DFT results

According to GGA-PBEsol, a film, in (001) orientation, of ScTiIr (thickness ≈ 8 Å, indices referred to the ordered cell, Y substituted for the outermost Sc) has a net magnetic moment of 0.08 μB per atom.
At the r2SCAN meta-GGA level, RuRh₂Co (space group P4/mmm) shows a net magnetic moment of 0.64 μB per atom.
According to HSE06 hybrid DFT, the (1 0 1) CaCo₂Sb₂ surface (space group I4/mmm) (thickness t = 11.8 Å) has a net magnetic moment of 0.72 μB per atom.
At the DFT-LDA level, NiBi₂O₆ (space group P4₂/mnm) (remark: doubtful) shows a net magnetic moment of 0.09 μB per atom.
At the GGA-PBEsol level, Rh₃Co₃Ru₂ (space group P2/m) shows a net magnetic moment of 0.39 μB per atom.
According to HISS, a film, in (100) orientation, of Zr₂Co₂Sn (thickness ≈ 11 Å, indices referred to the ordered cell, Fe substituted for the outermost Co) has a net magnetic moment of 0.52 μB per atom.
At the WC level, KCrTe₂ (space group R-3m) shows a net magnetic moment of 0.75 μB per atom.
According to r2SCAN meta-GGA, the (110) surface of Sc4TiIn5 (space group P4/mmm) (8.8 Å film) (remark: doubtful) has a net magnetic moment of 0.00 μB per atom.